Calculated properties

Crystal; Space group; Theory; Result
Rh2PdSb; I4/mmm; DFT-r2SCAN; "imaginary part of the dielectric constant due to interband transitions at 3 eV 11; imaginary part of the dielectric constant due to interband transitions at 5 eV 8.5"
Ba2Au5Ga2; P4/mmm; DFT-r2SCAN; "imaginary part of the dielectric constant due to interband transitions at 0.5 eV 45; imaginary part of the dielectric constant due to interband transitions at 0.75 eV 36; imaginary part of the dielectric constant due to interband transitions at 1 eV 22; imaginary part of the dielectric constant due to interband transitions at 1.25 eV 14; imaginary part of the dielectric constant due to interband transitions at 1.5 eV 10; imaginary part of the dielectric constant due to interband transitions at 2 eV 11"
MgSn3; Pm-3m; DFT-r2SCAN; "imaginary part of the dielectric constant due to interband transitions at 0.5 eV 366; imaginary part of the dielectric constant due to interband transitions at 0.75 eV 104; imaginary part of the dielectric constant due to interband transitions at 1 eV 72; imaginary part of the dielectric constant due to interband transitions at 1.25 eV 64; imaginary part of the dielectric constant due to interband transitions at 1.5 eV 35; imaginary part of the dielectric constant due to interband transitions at 2 eV 12"
SrAgAuZn2; Imm2; DFT-r2SCAN; "imaginary part of the dielectric constant due to interband transitions at 3 eV 4.1; imaginary part of the dielectric constant due to interband transitions at 5 eV 4.3"
La3CuAl4; Pmmn; DFT-r2SCAN; "imaginary part of the dielectric constant due to interband transitions at 0.5 eV 50; imaginary part of the dielectric constant due to interband transitions at 0.75 eV 45; imaginary part of the dielectric constant due to interband transitions at 1 eV 36; imaginary part of the dielectric constant due to interband transitions at 1.25 eV 36; imaginary part of the dielectric constant due to interband transitions at 1.5 eV 30; imaginary part of the dielectric constant due to interband transitions at 2 eV 22"
MgNiZn; Imma; DFT-r2SCAN; "imaginary part of the dielectric constant due to interband transitions at 0.5 eV 83; imaginary part of the dielectric constant due to interband transitions at 0.75 eV 43; imaginary part of the dielectric constant due to interband transitions at 1 eV 22; imaginary part of the dielectric constant due to interband transitions at 1.25 eV 17; imaginary part of the dielectric constant due to interband transitions at 1.5 eV 14; imaginary part of the dielectric constant due to interband transitions at 2 eV 15"
Ag6Au5Ga; C2/m; DFT-r2SCAN; "imaginary part of the dielectric constant due to interband transitions at 3 eV 5.6; imaginary part of the dielectric constant due to interband transitions at 5 eV 4.2"
LuIr2; Fd-3m; DFT-r2SCAN; "imaginary part of the dielectric constant due to interband transitions at 0.5 eV 74; imaginary part of the dielectric constant due to interband transitions at 0.75 eV 76; imaginary part of the dielectric constant due to interband transitions at 1 eV 70; imaginary part of the dielectric constant due to interband transitions at 1.25 eV 49; imaginary part of the dielectric constant due to interband transitions at 1.5 eV 38; imaginary part of the dielectric constant due to interband transitions at 2 eV 39"
VW2Al; Ama2; DFT-r2SCAN; "imaginary part of the dielectric constant due to interband transitions at 3 eV 24; imaginary part of the dielectric constant due to interband transitions at 5 eV 13"
Ni2CoTe2; Ibam; DFT-r2SCAN; "imaginary part of the dielectric constant due to interband transitions at 3 eV 10; imaginary part of the dielectric constant due to interband transitions at 5 eV 9.1"
Pd2NbIn; P4/mmm; DFT-r2SCAN; "imaginary part of the dielectric constant due to interband transitions at 3 eV 16; imaginary part of the dielectric constant due to interband transitions at 5 eV 10"
ordered Mg0.2Zn0.8Au; P4/mmm; DFT-r2SCAN; "imaginary part of the dielectric constant due to interband transitions at 0.5 eV 67; imaginary part of the dielectric constant due to interband transitions at 0.75 eV 25; imaginary part of the dielectric constant due to interband transitions at 1 eV 21; imaginary part of the dielectric constant due to interband transitions at 1.25 eV 14; imaginary part of the dielectric constant due to interband transitions at 1.5 eV 12; imaginary part of the dielectric constant due to interband transitions at 2 eV 15"
Ni6GaSi; P4/mmm; DFT-r2SCAN; "imaginary part of the dielectric constant due to interband transitions at 3 eV 8.5; imaginary part of the dielectric constant due to interband transitions at 5 eV 7.5"
Pt7AlSn2; I4/mmm; DFT-r2SCAN; "imaginary part of the dielectric constant due to interband transitions at 0.5 eV 118; imaginary part of the dielectric constant due to interband transitions at 0.75 eV 54; imaginary part of the dielectric constant due to interband transitions at 1 eV 21; imaginary part of the dielectric constant due to interband transitions at 1.25 eV 20; imaginary part of the dielectric constant due to interband transitions at 1.5 eV 21; imaginary part of the dielectric constant due to interband transitions at 2 eV 21"
ordered Ta0.5Nb1.5CAs; P3m1; DFT-r2SCAN; "imaginary part of the dielectric constant due to interband transitions at 0.5 eV 16; imaginary part of the dielectric constant due to interband transitions at 0.75 eV 24; imaginary part of the dielectric constant due to interband transitions at 1 eV 40; imaginary part of the dielectric constant due to interband transitions at 1.25 eV 35; imaginary part of the dielectric constant due to interband transitions at 1.5 eV 29; imaginary part of the dielectric constant due to interband transitions at 2 eV 21"
Zr8C3N2; C2/m; DFT-r2SCAN; "imaginary part of the dielectric constant due to interband transitions at 3 eV 11; imaginary part of the dielectric constant due to interband transitions at 5 eV 7.5"
Sc4Pt3Ag; R-3m; DFT-r2SCAN; "imaginary part of the dielectric constant due to interband transitions at 0.5 eV 94; imaginary part of the dielectric constant due to interband transitions at 0.75 eV 40; imaginary part of the dielectric constant due to interband transitions at 1 eV 19; imaginary part of the dielectric constant due to interband transitions at 1.25 eV 10; imaginary part of the dielectric constant due to interband transitions at 1.5 eV 8.1; imaginary part of the dielectric constant due to interband transitions at 2 eV 6.4"
Y3Sc; Pmm2; DFT-r2SCAN; "imaginary part of the dielectric constant due to interband transitions at 0.5 eV 25; imaginary part of the dielectric constant due to interband transitions at 0.75 eV 29; imaginary part of the dielectric constant due to interband transitions at 1 eV 28; imaginary part of the dielectric constant due to interband transitions at 1.25 eV 24; imaginary part of the dielectric constant due to interband transitions at 1.5 eV 21; imaginary part of the dielectric constant due to interband transitions at 2 eV 19"
Sc2B3C; Pmm2; DFT-r2SCAN; "imaginary part of the dielectric constant due to interband transitions at 0.5 eV 30; imaginary part of the dielectric constant due to interband transitions at 0.75 eV 8.1; imaginary part of the dielectric constant due to interband transitions at 1 eV 5.6; imaginary part of the dielectric constant due to interband transitions at 1.25 eV 5.7; imaginary part of the dielectric constant due to interband transitions at 1.5 eV 6.7; imaginary part of the dielectric constant due to interband transitions at 2 eV 10"
LaCu8Al4; I4/mmm; DFT-r2SCAN; "imaginary part of the dielectric constant due to interband transitions at 0.5 eV 77; imaginary part of the dielectric constant due to interband transitions at 0.75 eV 63; imaginary part of the dielectric constant due to interband transitions at 1 eV 45; imaginary part of the dielectric constant due to interband transitions at 1.25 eV 35; imaginary part of the dielectric constant due to interband transitions at 1.5 eV 30; imaginary part of the dielectric constant due to interband transitions at 2 eV 15"
ordered SrPt2Ge0.5Si1.5; P-4m2; DFT-r2SCAN; "imaginary part of the dielectric constant due to interband transitions at 3 eV 6.6; imaginary part of the dielectric constant due to interband transitions at 5 eV 5.8"
Zr3GeCN; P-3m1; DFT-r2SCAN; "imaginary part of the dielectric constant due to interband transitions at 3 eV 11; imaginary part of the dielectric constant due to interband transitions at 5 eV 7.8"
UCo2Si2; I4/mmm; DFT-r2SCAN; "imaginary part of the dielectric constant due to interband transitions at 0.5 eV 32; imaginary part of the dielectric constant due to interband transitions at 0.75 eV 23; imaginary part of the dielectric constant due to interband transitions at 1 eV 20; imaginary part of the dielectric constant due to interband transitions at 1.25 eV 26; imaginary part of the dielectric constant due to interband transitions at 1.5 eV 21; imaginary part of the dielectric constant due to interband transitions at 2 eV 17"
PdAu2Zn; P4/mmm; DFT-r2SCAN; "imaginary part of the dielectric constant due to interband transitions at 3 eV 13; imaginary part of the dielectric constant due to interband transitions at 5 eV 5.2"